Simulation summary

We ran rev-vdW-DF2 on cyclo-C(CH2)CHCHCHCHCH_ads at the Mo(110) surface and found that its nearest-neighbour C_ads–Mo_surf distance is 2.16 Å and its longest carbon-carbon bond length in the adsorbate is 1.47 Å.